Relaxed structures from a DFT study of HBr adsorbed on bare Ni(100)

They can include metastable forms and reference structures, such as a clean host or a free molecule. Learned potentials proposed many of the starting structures, and made any amorphous part.

A slab (BrHNi64, net moment 48.7 μB), relaxed in r2SCAN+rVV10 with the first 32 atoms held:
66
Lattice="9.8011 0 0 0 9.8011 0 0 0 22" pbc="T T F"
Ni 1.225 1.225 5
Ni 3.675 1.225 5
Ni 6.126 1.225 5
Ni 8.576 1.225 5
Ni 1.225 3.675 5
Ni 3.675 3.675 5
Ni 6.126 3.675 5
Ni 8.576 3.675 5
Ni 1.225 6.126 5
Ni 3.675 6.126 5
Ni 6.126 6.126 5
Ni 8.576 6.126 5
Ni 1.225 8.576 5
Ni 3.675 8.576 5
Ni 6.126 8.576 5
Ni 8.576 8.576 5
Ni 0 0 6.733
Ni 2.45 0 6.733
Ni 4.901 0 6.733
Ni 7.351 0 6.733
Ni 0 2.45 6.733
Ni 2.45 2.45 6.733
Ni 4.901 2.45 6.733
Ni 7.351 2.45 6.733
Ni 0 4.901 6.733
Ni 2.45 4.901 6.733
Ni 4.901 4.901 6.733
Ni 7.351 4.901 6.733
Ni 0 7.351 6.733
Ni 2.45 7.351 6.733
Ni 4.901 7.351 6.733
Ni 7.351 7.351 6.733
Ni 1.22 1.225 8.49
Ni 3.675 1.224 8.478
Ni 6.134 1.225 8.49
Ni 8.575 1.225 8.494
Ni 1.235 3.687 8.514
Ni 3.675 3.675 8.493
Ni 6.114 3.694 8.51
Ni 8.573 3.674 8.491
Ni 1.23 6.126 8.491
Ni 3.674 6.126 8.503
Ni 6.124 6.127 8.492
Ni 8.579 6.126 8.476
Ni 1.235 8.565 8.516
Ni 3.675 8.576 8.497
Ni 6.114 8.557 8.513
Ni 8.574 8.578 8.495
Ni 2.456 0.017 10.159
Ni 4.901 0.017 10.153
Ni 2.456 2.433 10.158
Ni 4.901 2.433 10.152
Ni 7.348 2.452 10.163
Ni 9.8 2.453 10.161
Ni 2.412 4.858 10.233
Ni 4.932 4.854 10.222
Ni 7.37 4.915 10.198
Ni 9.798 4.9 10.155
Ni 7.37 7.335 10.2
Ni 2.411 7.392 10.235
Ni 4.932 7.396 10.224
Ni 9.799 7.351 10.156
Ni -0.001 9.799 10.161
Ni 7.348 9.8 10.164
H 7.462 6.124 11.277
Br 3.669 6.125 11.96

A slab (BrHNi64, net moment 48.3 μB), relaxed in r2SCAN+rVV10 with the first 32 atoms held:
66
Lattice="9.8011 0 0 0 9.8011 0 0 0 22" pbc="T T F"
Ni 1.225 1.225 5
Ni 3.675 1.225 5
Ni 6.126 1.225 5
Ni 8.576 1.225 5
Ni 1.225 3.675 5
Ni 3.675 3.675 5
Ni 6.126 3.675 5
Ni 8.576 3.675 5
Ni 1.225 6.126 5
Ni 3.675 6.126 5
Ni 6.126 6.126 5
Ni 8.576 6.126 5
Ni 1.225 8.576 5
Ni 3.675 8.576 5
Ni 6.126 8.576 5
Ni 8.576 8.576 5
Ni 0 0 6.733
Ni 2.45 0 6.733
Ni 4.901 0 6.733
Ni 7.351 0 6.733
Ni 0 2.45 6.733
Ni 2.45 2.45 6.733
Ni 4.901 2.45 6.733
Ni 7.351 2.45 6.733
Ni 0 4.901 6.733
Ni 2.45 4.901 6.733
Ni 4.901 4.901 6.733
Ni 7.351 4.901 6.733
Ni 0 7.351 6.733
Ni 2.45 7.351 6.733
Ni 4.901 7.351 6.733
Ni 7.351 7.351 6.733
Ni 1.219 1.217 8.481
Ni 3.689 1.239 8.474
Ni 6.131 1.227 8.487
Ni 8.562 1.239 8.513
Ni 1.232 3.667 8.489
Ni 3.677 3.681 8.485
Ni 6.123 3.673 8.511
Ni 8.575 3.678 8.499
Ni 1.225 6.131 8.493
Ni 3.69 6.112 8.512
Ni 6.128 6.125 8.5
Ni 8.563 6.113 8.517
Ni 1.23 8.58 8.502
Ni 3.667 8.57 8.481
Ni 6.118 8.583 8.489
Ni 8.581 8.576 8.493
Ni 2.458 0.009 10.18
Ni 9.796 0.005 10.163
Ni 2.442 2.44 10.174
Ni 4.851 2.402 10.24
Ni 7.387 2.406 10.23
Ni 0.014 2.451 10.157
Ni 0.022 4.893 10.158
Ni 2.435 4.893 10.157
Ni 4.856 4.936 10.229
Ni 7.393 4.942 10.233
Ni 2.455 7.346 10.162
Ni 0.001 7.352 10.164
Ni 4.901 7.365 10.157
Ni 7.344 7.372 10.159
Ni 4.89 9.793 10.174
Ni 7.344 9.786 10.158
H 3.643 1.195 10.854
Br 6.131 3.681 11.958

A slab (BrHNi64, net moment 48.1 μB), relaxed in r2SCAN+rVV10 with the first 32 atoms held:
66
Lattice="9.8011 0 0 0 9.8011 0 0 0 22" pbc="T T F"
Ni 1.225 1.225 5
Ni 3.675 1.225 5
Ni 6.126 1.225 5
Ni 8.576 1.225 5
Ni 1.225 3.675 5
Ni 3.675 3.675 5
Ni 6.126 3.675 5
Ni 8.576 3.675 5
Ni 1.225 6.126 5
Ni 3.675 6.126 5
Ni 6.126 6.126 5
Ni 8.576 6.126 5
Ni 1.225 8.576 5
Ni 3.675 8.576 5
Ni 6.126 8.576 5
Ni 8.576 8.576 5
Ni 0 0 6.733
Ni 2.45 0 6.733
Ni 4.901 0 6.733
Ni 7.351 0 6.733
Ni 0 2.45 6.733
Ni 2.45 2.45 6.733
Ni 4.901 2.45 6.733
Ni 7.351 2.45 6.733
Ni 0 4.901 6.733
Ni 2.45 4.901 6.733
Ni 4.901 4.901 6.733
Ni 7.351 4.901 6.733
Ni 0 7.351 6.733
Ni 2.45 7.351 6.733
Ni 4.901 7.351 6.733
Ni 7.351 7.351 6.733
Ni 1.223 1.223 8.49
Ni 3.672 1.226 8.494
Ni 6.129 1.226 8.496
Ni 8.579 1.222 8.488
Ni 1.228 3.672 8.492
Ni 3.687 3.686 8.516
Ni 6.116 3.685 8.518
Ni 8.573 3.672 8.492
Ni 1.227 6.129 8.496
Ni 3.684 6.116 8.514
Ni 6.118 6.116 8.517
Ni 8.573 6.129 8.495
Ni 1.221 8.58 8.486
Ni 3.67 8.576 8.49
Ni 6.131 8.576 8.492
Ni 8.58 8.58 8.485
Ni 4.9 7.378 10.149
Ni 0 0 10.164
Ni 2.448 -0.001 10.164
Ni 7.354 -0.001 10.165
Ni 0 2.449 10.164
Ni 2.447 2.445 10.161
Ni 4.9 2.424 10.162
Ni 7.355 2.444 10.161
Ni 0.001 4.9 10.165
Ni 2.424 4.9 10.161
Ni 7.38 4.9 10.163
Ni -0.001 7.354 10.165
Ni 2.447 7.358 10.158
Ni 7.355 7.359 10.158
Ni 4.901 9.798 10.168
Ni 4.894 4.888 10.296
Br 4.98 5.083 12.712
H 5.109 6.521 12.723

A slab (BrHNi64, net moment 48.7 μB), relaxed in r2SCAN+rVV10 with the first 32 atoms held:
66
Lattice="9.8011 0 0 0 9.8011 0 0 0 22" pbc="T T F"
Ni 1.225 1.225 5
Ni 3.675 1.225 5
Ni 6.126 1.225 5
Ni 8.576 1.225 5
Ni 1.225 3.675 5
Ni 3.675 3.675 5
Ni 6.126 3.675 5
Ni 8.576 3.675 5
Ni 1.225 6.126 5
Ni 3.675 6.126 5
Ni 6.126 6.126 5
Ni 8.576 6.126 5
Ni 1.225 8.576 5
Ni 3.675 8.576 5
Ni 6.126 8.576 5
Ni 8.576 8.576 5
Ni 0 0 6.733
Ni 2.45 0 6.733
Ni 4.901 0 6.733
Ni 7.351 0 6.733
Ni 0 2.45 6.733
Ni 2.45 2.45 6.733
Ni 4.901 2.45 6.733
Ni 7.351 2.45 6.733
Ni 0 4.901 6.733
Ni 2.45 4.901 6.733
Ni 4.901 4.901 6.733
Ni 7.351 4.901 6.733
Ni 0 7.351 6.733
Ni 2.45 7.351 6.733
Ni 4.901 7.351 6.733
Ni 7.351 7.351 6.733
Ni 1.223 1.223 8.492
Ni 3.685 1.237 8.515
Ni 6.126 1.224 8.495
Ni 8.564 1.243 8.51
Ni 1.228 3.676 8.474
Ni 3.681 3.676 8.489
Ni 6.124 3.675 8.502
Ni 8.574 3.676 8.489
Ni 1.223 6.128 8.494
Ni 3.685 6.115 8.516
Ni 6.126 6.126 8.496
Ni 8.564 6.108 8.511
Ni 1.225 8.576 8.495
Ni 3.67 8.576 8.492
Ni 6.125 8.576 8.48
Ni 8.585 8.576 8.492
Ni 2.449 0.004 10.161
Ni 9.799 0.003 10.164
Ni 4.862 2.409 10.233
Ni 7.383 2.405 10.222
Ni 0.018 2.466 10.197
Ni 2.447 2.45 10.155
Ni 0.019 4.884 10.198
Ni 2.448 4.9 10.155
Ni 4.862 4.941 10.234
Ni 7.383 4.945 10.222
Ni 2.449 7.348 10.162
Ni 9.799 7.348 10.164
Ni 4.906 7.367 10.159
Ni 7.352 7.367 10.154
Ni 4.906 9.785 10.159
Ni 7.352 9.785 10.153
H 0.104 3.674 11.276
Br 6.121 3.675 11.958

A slab (BrHNi64, net moment 48.7 μB), relaxed in r2SCAN+rVV10 with the first 32 atoms held:
66
Lattice="9.8011 0 0 0 9.8011 0 0 0 22" pbc="T T F"
Ni 1.225 1.225 5
Ni 3.675 1.225 5
Ni 6.126 1.225 5
Ni 8.576 1.225 5
Ni 1.225 3.675 5
Ni 3.675 3.675 5
Ni 6.126 3.675 5
Ni 8.576 3.675 5
Ni 1.225 6.126 5
Ni 3.675 6.126 5
Ni 6.126 6.126 5
Ni 8.576 6.126 5
Ni 1.225 8.576 5
Ni 3.675 8.576 5
Ni 6.126 8.576 5
Ni 8.576 8.576 5
Ni 0 0 6.733
Ni 2.45 0 6.733
Ni 4.901 0 6.733
Ni 7.351 0 6.733
Ni 0 2.45 6.733
Ni 2.45 2.45 6.733
Ni 4.901 2.45 6.733
Ni 7.351 2.45 6.733
Ni 0 4.901 6.733
Ni 2.45 4.901 6.733
Ni 4.901 4.901 6.733
Ni 7.351 4.901 6.733
Ni 0 7.351 6.733
Ni 2.45 7.351 6.733
Ni 4.901 7.351 6.733
Ni 7.351 7.351 6.733
Ni 1.226 1.225 8.494
Ni 3.674 1.223 8.495
Ni 6.125 1.228 8.476
Ni 8.578 1.223 8.49
Ni 1.226 3.67 8.491
Ni 3.687 3.685 8.517
Ni 6.125 3.681 8.491
Ni 8.564 3.685 8.514
Ni 1.226 6.125 8.479
Ni 3.675 6.125 8.497
Ni 6.126 6.124 8.502
Ni 8.577 6.125 8.493
Ni 1.226 8.585 8.49
Ni 3.694 8.564 8.513
Ni 6.125 8.574 8.491
Ni 8.558 8.564 8.509
Ni 4.918 0.018 10.2
Ni 7.337 0.018 10.198
Ni 2.452 2.45 10.161
Ni 4.901 2.447 10.156
Ni 7.351 2.447 10.155
Ni 9.798 2.449 10.16
Ni 0.017 4.906 10.158
Ni 2.434 4.906 10.159
Ni 4.86 4.862 10.235
Ni 7.393 4.862 10.233
Ni 0.017 7.351 10.152
Ni 2.434 7.351 10.153
Ni 4.856 7.382 10.223
Ni 7.397 7.382 10.222
Ni 2.452 9.799 10.165
Ni 9.799 9.799 10.163
H 6.128 0.116 11.276
Br 6.127 6.118 11.96

A slab (BrHNi64, net moment 48.7 μB), relaxed in r2SCAN+rVV10 with the first 32 atoms held:
66
Lattice="9.8011 0 0 0 9.8011 0 0 0 22" pbc="T T F"
Ni 1.225 1.225 5
Ni 3.675 1.225 5
Ni 6.126 1.225 5
Ni 8.576 1.225 5
Ni 1.225 3.675 5
Ni 3.675 3.675 5
Ni 6.126 3.675 5
Ni 8.576 3.675 5
Ni 1.225 6.126 5
Ni 3.675 6.126 5
Ni 6.126 6.126 5
Ni 8.576 6.126 5
Ni 1.225 8.576 5
Ni 3.675 8.576 5
Ni 6.126 8.576 5
Ni 8.576 8.576 5
Ni 0 0 6.733
Ni 2.45 0 6.733
Ni 4.901 0 6.733
Ni 7.351 0 6.733
Ni 0 2.45 6.733
Ni 2.45 2.45 6.733
Ni 4.901 2.45 6.733
Ni 7.351 2.45 6.733
Ni 0 4.901 6.733
Ni 2.45 4.901 6.733
Ni 4.901 4.901 6.733
Ni 7.351 4.901 6.733
Ni 0 7.351 6.733
Ni 2.45 7.351 6.733
Ni 4.901 7.351 6.733
Ni 7.351 7.351 6.733
Ni 1.225 1.225 8.494
Ni 3.667 1.224 8.49
Ni 6.126 1.224 8.479
Ni 8.581 1.225 8.492
Ni 1.228 3.673 8.49
Ni 3.687 3.694 8.509
Ni 6.126 3.675 8.494
Ni 8.567 3.687 8.515
Ni 1.222 6.126 8.475
Ni 3.677 6.126 8.491
Ni 6.128 6.126 8.503
Ni 8.571 6.126 8.491
Ni 1.227 8.578 8.494
Ni 3.687 8.557 8.513
Ni 6.126 8.576 8.497
Ni 8.566 8.565 8.517
Ni 4.9 0.017 10.153
Ni 7.346 0.017 10.16
Ni 4.9 2.434 10.152
Ni 7.346 2.434 10.158
Ni 0.001 2.453 10.161
Ni 2.452 2.453 10.162
Ni 0.003 4.9 10.156
Ni 2.432 4.915 10.197
Ni 4.869 4.855 10.222
Ni 7.389 4.858 10.233
Ni 2.431 7.334 10.199
Ni 0.003 7.351 10.157
Ni 4.869 7.395 10.223
Ni 7.39 7.392 10.235
Ni 0.001 9.799 10.162
Ni 2.453 9.8 10.164
H 2.312 6.124 11.274
Br 6.133 6.125 11.96

A slab (BrHNi64, net moment 40.1 μB), relaxed in rev-vdW-DF2 with the first 32 atoms held:
66
Lattice="9.8913 0 0 0 9.8913 0 0 0 22.2024" pbc="T T F"
Ni 1.236 1.236 5.046
Ni 3.709 1.236 5.046
Ni 6.182 1.236 5.046
Ni 8.655 1.236 5.046
Ni 1.236 3.709 5.046
Ni 3.709 3.709 5.046
Ni 6.182 3.709 5.046
Ni 8.655 3.709 5.046
Ni 1.236 6.182 5.046
Ni 3.709 6.182 5.046
Ni 6.182 6.182 5.046
Ni 8.655 6.182 5.046
Ni 1.236 8.655 5.046
Ni 3.709 8.655 5.046
Ni 6.182 8.655 5.046
Ni 8.655 8.655 5.046
Ni 0 0 6.795
Ni 2.473 0 6.795
Ni 4.946 0 6.795
Ni 7.419 0 6.795
Ni 0 2.473 6.795
Ni 2.473 2.473 6.795
Ni 4.946 2.473 6.795
Ni 7.419 2.473 6.795
Ni 0 4.946 6.795
Ni 2.473 4.946 6.795
Ni 4.946 4.946 6.795
Ni 7.419 4.946 6.795
Ni 0 7.419 6.795
Ni 2.473 7.419 6.795
Ni 4.946 7.419 6.795
Ni 7.419 7.419 6.795
Ni 6.182 8.655 8.52
Ni 1.236 1.231 8.561
Ni 3.724 1.24 8.581
Ni 6.182 1.246 8.56
Ni 8.64 1.24 8.581
Ni 1.236 3.709 8.551
Ni 3.714 3.709 8.565
Ni 6.182 3.709 8.558
Ni 8.65 3.709 8.565
Ni 1.236 6.187 8.56
Ni 3.724 6.178 8.581
Ni 6.182 6.172 8.56
Ni 8.64 6.178 8.581
Ni 1.236 8.655 8.567
Ni 3.7 8.655 8.557
Ni 8.664 8.655 8.557
Ni 2.475 0.001 10.259
Ni 9.89 0.001 10.26
Ni 4.91 2.436 10.305
Ni 7.455 2.436 10.305
Ni 0.018 2.475 10.251
Ni 2.455 2.475 10.251
Ni 0.018 4.943 10.251
Ni 2.455 4.943 10.251
Ni 4.91 4.982 10.305
Ni 7.455 4.982 10.305
Ni 2.475 7.417 10.259
Ni 4.957 7.441 10.269
Ni 7.408 7.441 10.269
Ni 9.89 7.417 10.26
Ni 4.956 9.869 10.269
Ni 7.408 9.869 10.269
H 6.182 8.653 10.894
Br 6.182 3.709 11.99

A slab (BrHNi64, net moment 40.5 μB), relaxed in vdW-DF2 with the first 32 atoms held:
66
Lattice="10.2343 0 0 0 10.2343 0 0 0 22.9724" pbc="T T F"
Ni 1.279 1.279 5.221
Ni 3.837 1.279 5.221
Ni 6.397 1.279 5.221
Ni 8.955 1.279 5.221
Ni 1.279 3.837 5.221
Ni 3.837 3.837 5.221
Ni 6.397 3.837 5.221
Ni 8.955 3.837 5.221
Ni 1.279 6.397 5.221
Ni 3.837 6.397 5.221
Ni 6.397 6.397 5.221
Ni 8.955 6.397 5.221
Ni 1.279 8.955 5.221
Ni 3.837 8.955 5.221
Ni 6.397 8.955 5.221
Ni 8.955 8.955 5.221
Ni 0 0 7.031
Ni 2.558 0 7.031
Ni 5.118 0 7.031
Ni 7.676 0 7.031
Ni 0 2.558 7.031
Ni 2.558 2.558 7.031
Ni 5.118 2.558 7.031
Ni 7.676 2.558 7.031
Ni 0 5.118 7.031
Ni 2.558 5.118 7.031
Ni 5.118 5.118 7.031
Ni 7.676 5.118 7.031
Ni 0 7.676 7.031
Ni 2.558 7.676 7.031
Ni 5.118 7.676 7.031
Ni 7.676 7.676 7.031
Ni 1.278 1.278 8.864
Ni 3.835 1.28 8.86
Ni 6.399 1.28 8.86
Ni 8.956 1.278 8.864
Ni 1.281 3.835 8.86
Ni 3.846 3.846 8.875
Ni 6.388 3.846 8.875
Ni 8.954 3.835 8.86
Ni 1.281 6.399 8.86
Ni 3.846 6.388 8.874
Ni 6.389 6.388 8.874
Ni 8.954 6.399 8.86
Ni 1.278 8.957 8.864
Ni 3.835 8.955 8.858
Ni 6.4 8.955 8.859
Ni 8.957 8.957 8.864
Ni 0 0 10.611
Ni 2.56 0 10.61
Ni 7.674 -0.001 10.61
Ni 5.117 2.538 10.601
Ni 0 2.56 10.61
Ni 2.56 2.558 10.608
Ni 7.675 2.558 10.608
Ni 0 5.117 10.606
Ni 2.538 5.118 10.602
Ni 7.697 5.118 10.602
Ni 0 7.675 10.61
Ni 2.56 7.677 10.607
Ni 5.117 7.697 10.596
Ni 7.674 7.677 10.607
Ni 5.117 10.233 10.606
Ni 5.117 5.115 10.693
Br 5.119 5.099 13.594
H 5.139 6.533 13.759

A slab (BrHNi64, net moment 42.9 μB), relaxed in RPBE with the first 32 atoms held:
66
Lattice="10.0491 0 0 0 10.0491 0 0 0 22.5566" pbc="T T F"
Ni 1.256 1.256 5.127
Ni 3.768 1.256 5.127
Ni 6.281 1.256 5.127
Ni 8.793 1.256 5.127
Ni 1.256 3.768 5.127
Ni 3.768 3.768 5.127
Ni 6.281 3.768 5.127
Ni 8.793 3.768 5.127
Ni 1.256 6.281 5.127
Ni 3.768 6.281 5.127
Ni 6.281 6.281 5.127
Ni 8.793 6.281 5.127
Ni 1.256 8.793 5.127
Ni 3.768 8.793 5.127
Ni 6.281 8.793 5.127
Ni 8.793 8.793 5.127
Ni 0 0 6.903
Ni 2.512 0 6.903
Ni 5.025 0 6.903
Ni 7.537 0 6.903
Ni 0 2.512 6.903
Ni 2.512 2.512 6.903
Ni 5.025 2.512 6.903
Ni 7.537 2.512 6.903
Ni 0 5.025 6.903
Ni 2.512 5.025 6.903
Ni 5.025 5.025 6.903
Ni 7.537 5.025 6.903
Ni 0 7.537 6.903
Ni 2.512 7.537 6.903
Ni 5.025 7.537 6.903
Ni 7.537 7.537 6.903
Ni 1.268 1.244 8.717
Ni 6.267 1.242 8.717
Ni 3.768 1.25 8.705
Ni 8.791 1.26 8.699
Ni 1.252 3.77 8.699
Ni 3.776 3.775 8.695
Ni 6.287 3.761 8.692
Ni 8.788 3.773 8.71
Ni 1.27 6.294 8.717
Ni 3.764 6.287 8.7
Ni 6.269 6.293 8.681
Ni 8.8 6.275 8.692
Ni 1.262 8.793 8.706
Ni 3.773 8.788 8.703
Ni 6.274 8.798 8.7
Ni 8.786 8.786 8.696
Ni 0 2.512 10.415
Ni 2.517 2.535 10.407
Ni 5.023 2.531 10.407
Ni 7.534 2.509 10.414
Ni 0.004 5.027 10.414
Ni 2.518 5.007 10.407
Ni 5.036 5.014 10.427
Ni 7.529 5.033 10.432
Ni 7.548 7.526 10.427
Ni 10.03 7.539 10.407
Ni 7.554 10.044 10.407
Ni 10.026 10.044 10.407
Ni 2.476 0.036 10.469
Ni 5.059 0.031 10.47
Ni 2.482 7.503 10.469
Ni 5.067 7.493 10.492
H 6.299 6.261 11.028
Br 3.759 8.804 12.224

A slab (BrHNi64, net moment 40.2 μB), relaxed in rev-vdW-DF2 with the first 32 atoms held:
66
Lattice="9.8913 0 0 0 9.8913 0 0 0 22.2024" pbc="T T F"
Ni 1.236 1.236 5.046
Ni 3.709 1.236 5.046
Ni 6.182 1.236 5.046
Ni 8.655 1.236 5.046
Ni 1.236 3.709 5.046
Ni 3.709 3.709 5.046
Ni 6.182 3.709 5.046
Ni 8.655 3.709 5.046
Ni 1.236 6.182 5.046
Ni 3.709 6.182 5.046
Ni 6.182 6.182 5.046
Ni 8.655 6.182 5.046
Ni 1.236 8.655 5.046
Ni 3.709 8.655 5.046
Ni 6.182 8.655 5.046
Ni 8.655 8.655 5.046
Ni 0 0 6.795
Ni 2.473 0 6.795
Ni 4.946 0 6.795
Ni 7.419 0 6.795
Ni 0 2.473 6.795
Ni 2.473 2.473 6.795
Ni 4.946 2.473 6.795
Ni 7.419 2.473 6.795
Ni 0 4.946 6.795
Ni 2.473 4.946 6.795
Ni 4.946 4.946 6.795
Ni 7.419 4.946 6.795
Ni 0 7.419 6.795
Ni 2.473 7.419 6.795
Ni 4.946 7.419 6.795
Ni 7.419 7.419 6.795
Ni 3.719 1.246 8.543
Ni 1.23 1.231 8.556
Ni 6.186 1.241 8.561
Ni 8.643 1.247 8.575
Ni 1.242 3.703 8.556
Ni 3.714 3.713 8.559
Ni 6.177 3.705 8.562
Ni 8.651 3.71 8.564
Ni 1.238 6.186 8.561
Ni 3.72 6.171 8.575
Ni 6.183 6.179 8.565
Ni 8.646 6.173 8.575
Ni 3.704 8.648 8.555
Ni 1.241 8.659 8.572
Ni 6.176 8.661 8.557
Ni 8.659 8.656 8.561
Ni 2.478 0.006 10.275
Ni 9.887 0.004 10.259
Ni 4.904 2.432 10.327
Ni 7.451 2.438 10.305
Ni 0.017 2.476 10.251
Ni 2.46 2.466 10.268
Ni 0.022 4.94 10.251
Ni 2.457 4.94 10.251
Ni 4.91 4.978 10.305
Ni 7.457 4.984 10.304
Ni -0.001 7.418 10.259
Ni 2.476 7.414 10.259
Ni 4.949 7.435 10.251
Ni 7.414 7.44 10.251
Ni 4.939 9.879 10.269
Ni 7.413 9.875 10.251
H 3.688 1.217 10.893
Br 6.195 3.722 11.999

A slab (BrHNi64, net moment 40.4 μB), relaxed in vdW-DF2 with the first 32 atoms held:
66
Lattice="10.2343 0 0 0 10.2343 0 0 0 22.9724" pbc="T T F"
Ni 1.279 1.279 5.221
Ni 3.837 1.279 5.221
Ni 6.397 1.279 5.221
Ni 8.955 1.279 5.221
Ni 1.279 3.837 5.221
Ni 3.837 3.837 5.221
Ni 6.397 3.837 5.221
Ni 8.955 3.837 5.221
Ni 1.279 6.397 5.221
Ni 3.837 6.397 5.221
Ni 6.397 6.397 5.221
Ni 8.955 6.397 5.221
Ni 1.279 8.955 5.221
Ni 3.837 8.955 5.221
Ni 6.397 8.955 5.221
Ni 8.955 8.955 5.221
Ni 0 0 7.031
Ni 2.558 0 7.031
Ni 5.118 0 7.031
Ni 7.676 0 7.031
Ni 0 2.558 7.031
Ni 2.558 2.558 7.031
Ni 5.118 2.558 7.031
Ni 7.676 2.558 7.031
Ni 0 5.118 7.031
Ni 2.558 5.118 7.031
Ni 5.118 5.118 7.031
Ni 7.676 5.118 7.031
Ni 0 7.676 7.031
Ni 2.558 7.676 7.031
Ni 5.118 7.676 7.031
Ni 7.676 7.676 7.031
Ni 1.271 1.273 8.85
Ni 3.853 1.294 8.826
Ni 3.831 8.947 8.85
Ni 6.401 1.286 8.86
Ni 8.938 1.295 8.88
Ni 1.287 3.829 8.857
Ni 3.844 3.843 8.858
Ni 6.389 3.83 8.875
Ni 8.948 3.838 8.865
Ni 1.281 6.402 8.857
Ni 3.854 6.38 8.88
Ni 6.397 6.389 8.866
Ni 8.941 6.383 8.879
Ni 1.287 8.963 8.875
Ni 6.388 8.963 8.858
Ni 8.961 8.957 8.857
Ni 2.574 0.016 10.629
Ni 10.233 0.003 10.608
Ni 2.544 2.546 10.62
Ni 0.019 2.561 10.601
Ni 0.025 5.113 10.6
Ni 2.538 5.111 10.6
Ni 0 7.676 10.607
Ni 2.562 7.675 10.608
Ni 5.119 7.695 10.601
Ni 7.672 7.701 10.6
Ni 5.105 10.22 10.62
Ni 7.67 10.214 10.601
Ni 5.05 2.493 10.687
Ni 7.719 2.508 10.666
Ni 5.066 5.16 10.665
Ni 7.728 5.169 10.666
H 3.803 1.246 11.264
Br 6.409 3.851 12.499

A slab (BrHNi64, net moment 42.9 μB), relaxed in RPBE with the first 32 atoms held:
66
Lattice="10.0491 0 0 0 10.0491 0 0 0 22.5566" pbc="T T F"
Ni 1.256 1.256 5.127
Ni 3.768 1.256 5.127
Ni 6.281 1.256 5.127
Ni 8.793 1.256 5.127
Ni 1.256 3.768 5.127
Ni 3.768 3.768 5.127
Ni 6.281 3.768 5.127
Ni 8.793 3.768 5.127
Ni 1.256 6.281 5.127
Ni 3.768 6.281 5.127
Ni 6.281 6.281 5.127
Ni 8.793 6.281 5.127
Ni 1.256 8.793 5.127
Ni 3.768 8.793 5.127
Ni 6.281 8.793 5.127
Ni 8.793 8.793 5.127
Ni 0 0 6.903
Ni 2.512 0 6.903
Ni 5.025 0 6.903
Ni 7.537 0 6.903
Ni 0 2.512 6.903
Ni 2.512 2.512 6.903
Ni 5.025 2.512 6.903
Ni 7.537 2.512 6.903
Ni 0 5.025 6.903
Ni 2.512 5.025 6.903
Ni 5.025 5.025 6.903
Ni 7.537 5.025 6.903
Ni 0 7.537 6.903
Ni 2.512 7.537 6.903
Ni 5.025 7.537 6.903
Ni 7.537 7.537 6.903
Ni 1.249 1.25 8.691
Ni 3.781 1.268 8.68
Ni 6.285 1.263 8.7
Ni 8.779 1.27 8.716
Ni 1.263 3.761 8.695
Ni 3.775 3.773 8.698
Ni 6.276 3.764 8.702
Ni 8.787 3.769 8.704
Ni 1.258 6.285 8.698
Ni 3.782 6.267 8.716
Ni 6.281 6.275 8.705
Ni 8.781 6.269 8.716
Ni 1.261 8.798 8.709
Ni 3.763 8.786 8.691
Ni 6.273 8.8 8.696
Ni 8.797 8.794 8.698
Ni 2.52 0.008 10.431
Ni 10.045 0.003 10.413
Ni 0.018 2.515 10.406
Ni 2.502 2.502 10.425
Ni 0.023 5.019 10.406
Ni 2.495 5.019 10.406
Ni 0 7.537 10.413
Ni 2.515 7.533 10.413
Ni 5.027 7.555 10.406
Ni 7.532 7.56 10.406
Ni 5.014 10.039 10.425
Ni 7.532 10.032 10.406
Ni 4.982 2.471 10.49
Ni 7.567 2.479 10.469
Ni 4.99 5.054 10.468
Ni 7.573 5.06 10.468
H 3.747 1.236 11.027
Br 6.293 3.781 12.224
